Within r2SCAN shifted to the HSE06 gap+SOC, β-BiKP2Se6 is found to have a calculated absorption edge offset above Eg of 0.10 eV, a photon energy at which the direct absorption coefficient reaches 10 μm⁻¹ of 2.20 eV, a direct absorption coefficient at 589 nm of 6.1 per μm and an ideal solar cell efficiency η (thickness L = 0.5 μm, direct absorption) of 21.7 %.
Within r2SCAN, IrYBN (space group P4/nmm) is found to have a real relative permittivity (n² − k²) at 633 nm of 2.2 and an imaginary part of the dielectric constant at a wavelength of 633 nm of 9.1.
Within r2SCAN, AlCo2Si2 (space group P-3m1) is found to have an intraband plasma frequency of 4.50 eV, a Fermi velocity vF (rms) of 5.76 ×10⁵ m/s, a ρ0 × λ of 14.2 ×10⁻¹⁶ Ω m², an ωp,min of 3.73 eV, a max. plasma freq. of 4.84 eV and a product of bulk resistivity and mean free path (ρ0λ) along the optimal axis of 12.0 ×10⁻¹⁶ Ω m².
Within r2SCAN, YTi2Rh3 (space group P4/mmm) is found to have a lightness (L*) of 75, a CIELAB a* of 1, a yellowness (b*) of 2 and a CIELAB chroma of 2.